Simulation summary

RPBE//rev-vdW-DF2 run on reaction Sc(Me-amd)Cp2(g) + 1/2 Si2H6(g) → ScSi(s) + 5/2 CpH(g) + 3/2 HCN(g) + 11/4 H2(g) + 1/4 N2(g), Me-amd: N,N'-dimethylacetamidinate (remark: this method missed its lab check, putting depositions too far uphill) finished: reaction energy from total electronic energies = 4.69 eV, Gibbs free energy of reaction at 200 °C and 1 bar partial pressure of each gas = 0.55 eV, Gibbs free energy of reaction at 300 °C and 1 bar partial pressure of each gas = -0.18 eV, Gibbs free energy of reaction at 400 °C and 1 bar partial pressure of each gas = -0.92 eV
RPBE//rev-vdW-DF2 run on the reaction Ni(iPr-amd)2(g) + 1/3 Si3H8(g) → NiSi(s) + 2 CH3CH(CH3)NCHCH3(g) + 4/3 CH3CCH(g) + 2 HCN(g) + 11/3 H2(g), iPr-amd: N,N'-diisopropylacetamidinate (remark: this method missed its lab check, putting depositions too far uphill) finished: reaction energy from total electronic energies = 3.96 eV, Gibbs free energy of reaction at 200 °C and 1 bar partial pressure of each gas = -2.59 eV, Gibbs free energy of reaction at 300 °C and 1 bar partial pressure of each gas = -3.74 eV, Gibbs free energy of reaction at 400 °C and 1 bar partial pressure of each gas = -4.89 eV
optB88-vdW//rev-vdW-DF2 run on the reaction HfF4(g) + 3 SiH3CH3(g) → HfSi(s) + 2 SiF2(g) + 3 H2(g) + 3 CH4(g) (remark: this method missed its lab check, putting depositions too far uphill) finished: reaction energy from total electronic energies = 1.95 eV, Gibbs free energy of reaction at 200 °C and 1 bar partial pressure of each gas = -0.23 eV, Gibbs free energy of reaction at 300 °C and 1 bar partial pressure of each gas = -0.67 eV, Gibbs free energy of reaction at 400 °C and 1 bar partial pressure of each gas = -1.12 eV
r2SCAN+rVV10//rev-vdW-DF2 run on the reaction Ru(hfac)2(CO)2(g) + 17 H2(g) → Ru(s) + 6 CO(g) + 6 CH4(g) + 12 HF(g), hfac: hexafluoroacetylacetonate (remark: this method missed its lab check, putting depositions too far uphill) finished: reaction energy from total electronic energies = -6.60 eV, Gibbs free energy of reaction at 200 °C and 1 bar partial pressure of each gas = -11.06 eV, Gibbs free energy of reaction at 300 °C and 1 bar partial pressure of each gas = -12.36 eV, Gibbs free energy of reaction at 400 °C and 1 bar partial pressure of each gas = -13.61 eV
optB88-vdW//rev-vdW-DF2 run on reaction Co(iPr-amd)2(g) + 3 SiH2I2(g) → CoSi2(s) + 2 HiPr-amd(g) + SiI2(g) + 4 HI(g), HiPr-amd: N,N'-diisopropylacetamidine, iPr-amd: N,N'-diisopropylacetamidinate (remark: this method missed its lab check, putting depositions too far uphill) finished: reaction energy from total electronic energies = 0.88 eV, Gibbs free energy of reaction at 200 °C and 1 bar partial pressure of each gas = -1.19 eV, Gibbs free energy of reaction at 300 °C and 1 bar partial pressure of each gas = -1.61 eV, Gibbs free energy of reaction at 400 °C and 1 bar partial pressure of each gas = -2.03 eV
RPBE//rev-vdW-DF2 run on reaction Zr(CH3O)(MeCp)2(CH3)(g) + 3 Al(CH3)3(g) → ZrAl3(s) + 7/3 cyclo[C(CH2)CHCHCHCH](g) + CO(g) + 1/2 H2(g) + 8 CH4(g) (remark: this method missed its lab check, putting depositions too far uphill) finished: reaction energy from total electronic energies = 0.61 eV, Gibbs free energy of reaction at 200 °C and 1 bar partial pressure of each gas = -3.70 eV, Gibbs free energy of reaction at 300 °C and 1 bar partial pressure of each gas = -4.53 eV, Gibbs free energy of reaction at 400 °C and 1 bar partial pressure of each gas = -5.33 eV
RPBE//rev-vdW-DF2 run on the reaction Ir(EtCp)(chd)(g) + 1/12 CH3OH(g) → Ir(s) + 13/6 chd(g) + 1/12 CO(g), chd: 1,3-cyclohexadiene (remark: this method missed its lab check, putting depositions too far uphill) finished: reaction energy from total electronic energies = -0.02 eV, Gibbs free energy of reaction at 200 °C and 1 bar partial pressure of each gas = -1.02 eV, Gibbs free energy of reaction at 300 °C and 1 bar partial pressure of each gas = -1.22 eV, Gibbs free energy of reaction at 400 °C and 1 bar partial pressure of each gas = -1.40 eV
r2SCAN+rVV10//rev-vdW-DF2 run on reaction Ni(iPr-dad)2(g) + Al(CH3)3(g) → NiAl(s) + 4 CH3CH(CH3)NCH2(g) + 2/3 CH3CCH(g) + 1/2 C2H4(g) + 1/6 H2(g), iPr-dad: 1,4-diisopropyl-1,4-diazabutadiene (remark: this method missed its lab check, putting depositions too far uphill) finished: reaction energy from total electronic energies = 2.29 eV, Gibbs free energy of reaction at 200 °C and 1 bar partial pressure of each gas = -0.56 eV, Gibbs free energy of reaction at 300 °C and 1 bar partial pressure of each gas = -1.11 eV, Gibbs free energy of reaction at 400 °C and 1 bar partial pressure of each gas = -1.65 eV
optB88-vdW//rev-vdW-DF2 run on reaction Cu(hfac)(cod)(g) + 2 Al(C2H5)3(g) → CuAl(s) + Al(C2H5)2(hfac)(g) + cod(g) + 2 C2H4(g) + 2 C2H6(g), cod: 1,5-cyclooctadiene, hfac: hexafluoroacetylacetonate (remark: this method missed its lab check, putting depositions too far uphill) finished: reaction energy from total electronic energies = -2.04 eV, Gibbs free energy of reaction at 200 °C and 1 bar partial pressure of each gas = -3.86 eV, Gibbs free energy of reaction at 300 °C and 1 bar partial pressure of each gas = -4.22 eV, Gibbs free energy of reaction at 400 °C and 1 bar partial pressure of each gas = -4.57 eV
optB88-vdW//rev-vdW-DF2 run on deposition of solid W from gaseous WCl6 and SiH(CH3)3 by WCl6 + 6 SiH(CH3)3 → W + 6 SiCl(CH3)3 + 3 H2, with all other species gaseous (remark: this method missed its lab check, putting depositions too far uphill) finished: reaction energy from total electronic energies = -4.65 eV, Gibbs free energy of reaction at 200 °C and 1 bar partial pressure of each gas = -5.81 eV, Gibbs free energy of reaction at 300 °C and 1 bar partial pressure of each gas = -6.03 eV, Gibbs free energy of reaction at 400 °C and 1 bar partial pressure of each gas = -6.26 eV
rev-vdW-DF2 run on reaction Rh(C2H4)2(acac)(g) + 3/14 CH3OH(g) → Rh(s) + 5/7 Hacac(g) + 17/7 C2H4(g) + 3/14 HCHO(g) + 4/7 CO(g), Hacac: acetylacetone (enol), acac: acetylacetonate (remark: this method missed its lab check, putting depositions too far uphill) finished: reaction energy from total electronic energies = 1.24 eV, Gibbs free energy of reaction at 200 °C and 1 bar partial pressure of each gas = -1.05 eV, Gibbs free energy of reaction at 300 °C and 1 bar partial pressure of each gas = -1.47 eV, Gibbs free energy of reaction at 400 °C and 1 bar partial pressure of each gas = -1.89 eV
optB88-vdW//rev-vdW-DF2 run on reaction Cu(P(CH3)3)Cp(g) + 1/2 CH3CH2OH(g) → Cu(s) + CpH(g) + P(CH3)3(g) + 1/2 CH3CHO(g) (remark: this method missed its lab check, putting depositions too far uphill) finished: reaction energy from total electronic energies = 0.04 eV, Gibbs free energy of reaction at 200 °C and 1 bar partial pressure of each gas = -0.72 eV, Gibbs free energy of reaction at 300 °C and 1 bar partial pressure of each gas = -0.85 eV, Gibbs free energy of reaction at 400 °C and 1 bar partial pressure of each gas = -0.98 eV
rev-vdW-DF2 run on reaction Ru(EtCp)2(g) + 1/2 [Al(N(CH3)2)3]2(g) → RuAl(s) + 2 cyclo[C(CHCH3)CHCHCHCH](g) + 3 CH3NCH2(g) + 5/2 H2(g) (remark: this method missed its lab check, putting depositions too far uphill) finished: reaction energy from total electronic energies = 6.47 eV, Gibbs free energy of reaction at 200 °C and 1 bar partial pressure of each gas = 0.99 eV, Gibbs free energy of reaction at 300 °C and 1 bar partial pressure of each gas = 0.03 eV, Gibbs free energy of reaction at 400 °C and 1 bar partial pressure of each gas = -0.94 eV
r2SCAN+rVV10//rev-vdW-DF2 run on reaction Ti(N(CH3)2)3Cp(g) + 5/2 SiH2Cl2(g) → TiSi2(s) + CpH(g) + 3 CH3NCH2(g) + 1/2 SiCl2(g) + 3/2 H2(g) + 4 HCl(g) (remark: this method missed its lab check, putting depositions too far uphill) finished: reaction energy from total electronic energies = 8.73 eV, Gibbs free energy of reaction at 200 °C and 1 bar partial pressure of each gas = 3.79 eV, Gibbs free energy of reaction at 300 °C and 1 bar partial pressure of each gas = 2.89 eV, Gibbs free energy of reaction at 400 °C and 1 bar partial pressure of each gas = 1.98 eV
optB88-vdW//rev-vdW-DF2 run on reaction MoO2Br2(g) + 2 (CH3)2NNH2(g) → MoN(s) + Br2(g) + 2 HCN(g) + 2 CO(g) + 7 H2(g) + 1/2 N2(g) (remark: this method missed its lab check, putting depositions too far uphill) finished: reaction energy from total electronic energies = 6.90 eV, Gibbs free energy of reaction at 200 °C and 1 bar partial pressure of each gas = -0.81 eV, Gibbs free energy of reaction at 300 °C and 1 bar partial pressure of each gas = -2.05 eV, Gibbs free energy of reaction at 400 °C and 1 bar partial pressure of each gas = -3.31 eV
RPBE//rev-vdW-DF2 run on reaction 3 Hf(N(CH3)2)4(g) + 5 (CH3)2NNH2(g) → Hf3N4(s) + 17 CH3NCH2(g) + 12 H2(g) + NH3(g) (remark: this method missed its lab check, putting depositions too far uphill) finished: reaction energy from total electronic energies = 8.38 eV, Gibbs free energy of reaction at 200 °C and 1 bar partial pressure of each gas = -9.74 eV, Gibbs free energy of reaction at 300 °C and 1 bar partial pressure of each gas = -12.74 eV, Gibbs free energy of reaction at 400 °C and 1 bar partial pressure of each gas = -15.77 eV
r2SCAN+rVV10//rev-vdW-DF2 run on reaction Ni(CH2CHCH2)Cp(g) → Ni(s) + CpH(g) + 1/2 CH2CHCHCH2(g) + 1/2 C2H2(g) (remark: this method missed its lab check, putting depositions too far uphill) finished: reaction energy from total electronic energies = 0.98 eV, Gibbs free energy of reaction at 200 °C and 1 bar partial pressure of each gas = 0.15 eV, Gibbs free energy of reaction at 300 °C and 1 bar partial pressure of each gas = -0.01 eV, Gibbs free energy of reaction at 400 °C and 1 bar partial pressure of each gas = -0.17 eV
r2SCAN+rVV10//rev-vdW-DF2 run on reaction 8 Ti(CH3)Cl3(g) + SiCl4(g) + 4 H2(g) → TiSi(s) + 7 TiCl4(g) + 8 CH4(g) (remark: this method missed its lab check, putting depositions too far uphill) finished: reaction energy from total electronic energies = -8.58 eV, Gibbs free energy of reaction at 200 °C and 1 bar partial pressure of each gas = -8.10 eV, Gibbs free energy of reaction at 300 °C and 1 bar partial pressure of each gas = -8.15 eV, Gibbs free energy of reaction at 400 °C and 1 bar partial pressure of each gas = -8.18 eV
r2SCAN+rVV10//rev-vdW-DF2 run on reaction Mo(N(CH3)2)4(g) + 24/13 SiH4(g) → Mo(s) + 24/13 SiH3N(CH3)2(g) + 24/13 HN(CH3)2(g) + 4/13 C2H6(g) + 2/13 N2(g) (remark: this method missed its lab check, putting depositions too far uphill) finished: reaction energy from total electronic energies = -2.36 eV, Gibbs free energy of reaction at 200 °C and 1 bar partial pressure of each gas = -3.29 eV, Gibbs free energy of reaction at 300 °C and 1 bar partial pressure of each gas = -3.52 eV, Gibbs free energy of reaction at 400 °C and 1 bar partial pressure of each gas = -3.74 eV
RPBE//rev-vdW-DF2 run on the reaction Ni(iPr-amd)2(g) + 2 SiH3CH3(g) → NiSi2(s) + 7 C2H2(g) + 4 HCN(g) + 14 H2(g), iPr-amd: N,N'-diisopropylacetamidinate (remark: this method missed its lab check, putting depositions too far uphill) finished: reaction energy from total electronic energies = 24.42 eV, Gibbs free energy of reaction at 200 °C and 1 bar partial pressure of each gas = 6.27 eV, Gibbs free energy of reaction at 300 °C and 1 bar partial pressure of each gas = 3.20 eV, Gibbs free energy of reaction at 400 °C and 1 bar partial pressure of each gas = 0.09 eV
rev-vdW-DF2 run on deposition of solid Pt from gaseous Pt(CH3)2(CO)2 and H2O2 by Pt(CH3)2(CO)2 + 7 H2O2 → Pt + 2 CO2 + 2 CO + 10 H2O, with all other species gaseous (remark: this method missed its lab check, putting depositions too far uphill) finished: reaction energy from total electronic energies = -20.90 eV, Gibbs free energy of reaction at 200 °C and 1 bar partial pressure of each gas = -24.82 eV, Gibbs free energy of reaction at 300 °C and 1 bar partial pressure of each gas = -25.59 eV, Gibbs free energy of reaction at 400 °C and 1 bar partial pressure of each gas = -26.34 eV
RPBE//rev-vdW-DF2 run on reaction 5 Ti(CH3CH(CH3)O)4(g) + 3 SiH4(g) → Ti5Si3(s) + 20 CH3C(CH3)O(g) + 16 H2(g) (remark: this method missed its lab check, putting depositions too far uphill) finished: reaction energy from total electronic energies = 23.74 eV, Gibbs free energy of reaction at 200 °C and 1 bar partial pressure of each gas = -0.10 eV, Gibbs free energy of reaction at 300 °C and 1 bar partial pressure of each gas = -4.30 eV, Gibbs free energy of reaction at 400 °C and 1 bar partial pressure of each gas = -8.51 eV
r2SCAN+rVV10//rev-vdW-DF2 run on reaction 2 Ni(dmap)2(g) + 4 SiHCl3(g) → Ni2Si(s) + 4 CH3N(CH3)CH2C(CH3)O(g) + 3 SiCl4(g) + 4 H2(g), dmap: 1-dimethylamino-2-propoxide (remark: this method missed its lab check, putting depositions too far uphill) finished: reaction energy from total electronic energies = 1.18 eV, Gibbs free energy of reaction at 200 °C and 1 bar partial pressure of each gas = -3.60 eV, Gibbs free energy of reaction at 300 °C and 1 bar partial pressure of each gas = -4.44 eV, Gibbs free energy of reaction at 400 °C and 1 bar partial pressure of each gas = -5.29 eV
optB88-vdW//rev-vdW-DF2 run on reaction TiI4(g) + 3/2 (CH3)3CNH2(g) → TiN(s) + CH3C(CH2)CH3(g) + 1/2 CH3C(CH3)NH(g) + 1/2 CH3I(g) + 7/2 HI(g) (remark: this method missed its lab check, putting depositions too far uphill) finished: reaction energy from total electronic energies = 2.88 eV, Gibbs free energy of reaction at 200 °C and 1 bar partial pressure of each gas = 0.30 eV, Gibbs free energy of reaction at 300 °C and 1 bar partial pressure of each gas = -0.12 eV, Gibbs free energy of reaction at 400 °C and 1 bar partial pressure of each gas = -0.53 eV